Calculated properties

* trigonal GaAlNAs in P3m1, neutral vacancy on the Al sublattice, 36-atom cell, from the pure elements: SevenNet-l3i5 (machine-learned potential) energy of formation 1.17 eV